DFT results

When the etch step (*O)2Si(CH3)2 + HCl(g) → (*O)2SiCl(CH3) + CH4(g) (HCl replacing CH3) on amorphous SiO2 with a surface Si-CH3 density of 4.1 nm⁻² (1.45 nm² slab cell, reaction at the Si with starting bonds of 1.64 and 1.65 Å to O and 1.84 and 1.85 Å to C, of which the 1.84 Å one is cleaved) is calculated with r²SCAN+rVV10 (remark: one patch of a glass that a learned potential made; one site of one small amorphous model), the calculated gap of the thin slab with its surface states (before the step) is 6.14 eV and the calculated gap of the thin slab with its surface states (at the transition state) is 4.78 eV.

We ran HSE06-D3(BJ)//r²SCAN+rVV10 on the etch step (*Si)3SiCl + HF(g) → (*Si)3SiF + HCl(g) (HF replacing Cl) on Si(111) with a single chlorine atom chemisorbed on each first-layer silicon atom (supercell cross-section 1.15 nm²) (remark: its k-points omit Γ, so the gap may be too wide) and found that its calculated gap of the thin slab with its surface states (before the step) is 1.76 eV, its highest occupied level of the slab (before the step, relative to vacuum) is -6.34 eV, its lowest unoccupied level of the slab (before the step, relative to vacuum) is -4.58 eV, its calculated gap of the thin slab with its surface states (at the transition state) is 1.76 eV, its calculated gap of the thin slab with its surface states (after the step, with any gaseous product gone) is 1.76 eV and its highest occupied level of the slab (after the step, with any gaseous product gone, relative to vacuum) is -6.42 eV.

We ran HSE06-D3(BJ)//r²SCAN+rVV10 on the etch step CH2F2(g) → CH2F (on 1 Ge) + F (on 1 Ge) (CH2F2 breaking its C-F bond) on p(2×2) buckled-dimer reconstruction of clean Ge(100) (supercell cross-section 1.28 nm²) (remark: its k-points omit Γ, so the gap may be too wide) and found that its calculated gap of the thin slab with its surface states (before the step) is 0.75 eV, its highest occupied level of the slab (before the step, relative to vacuum) is -5.08 eV, its lowest unoccupied level of the slab (before the step, relative to vacuum) is -4.33 eV, its calculated gap of the thin slab with its surface states (at the transition state) is 0.82 eV and its calculated gap of the thin slab with its surface states (with the products adsorbed) is 0.78 eV.

When the etch step (*N)2(*NH)SiBr + HF(g) → (*N)2(*NH)SiF + HBr(g) (HF replacing Br) on β-Si3N4(0001) with a mixed termination of 6.0 NH2 nm⁻² and 6.0 NH nm⁻² (supercell cross-section 1.50 nm²) is calculated with HSE06-D3(BJ)//r²SCAN+rVV10, the calculated gap of the thin slab with its surface states (before the step) is 4.42 eV, the highest occupied level of the slab (before the step, relative to vacuum) is -5.16 eV, the lowest unoccupied level of the slab (before the step, relative to vacuum) is -0.74 eV, the calculated gap of the thin slab with its surface states (at the transition state) is 3.75 eV, the calculated gap of the thin slab with its surface states (after the step, with any gaseous product gone) is 4.30 eV and the highest occupied level of the slab (after the step, with any gaseous product gone, relative to vacuum) is -5.04 eV.

When the etch step (*Ge)(*GeH)(*Si)Si(OH) + H2O(g) + H2O(g) → (*Ge)(*Si)Si(OH)2 + *GeH2 + H2O(g) (H2O breaking the Si-Ge dimer bond, with a second H2O as the proton's relay) on OH/H-terminated Si0.5Ge0.5(100) (OH on Si and H on Ge in each dimer, alternating sides of the row) (target Si bound before the step to O at 1.66 Å, another Si at 2.36 Å and two Ge neighbours at 2.40 and 2.46 Å, 2.46 Å bond severed, in-plane cell area 1.22 nm²) is calculated with HSE06-D3(BJ)//r²SCAN+rVV10 (remark: its k-points omit Γ, so the gap may be too wide; one random arrangement of the alloy), the calculated gap of the thin slab with its surface states (before the step) is 1.89 eV, the highest occupied level of the slab (before the step, relative to vacuum) is -4.99 eV, the lowest unoccupied level of the slab (before the step, relative to vacuum) is -3.10 eV, the calculated gap of the thin slab with its surface states (at the transition state) is 1.89 eV, the calculated gap of the thin slab with its surface states (after the step, with any gaseous product gone) is 1.95 eV and the highest occupied level of the slab (after the step, with any gaseous product gone, relative to vacuum) is -5.04 eV.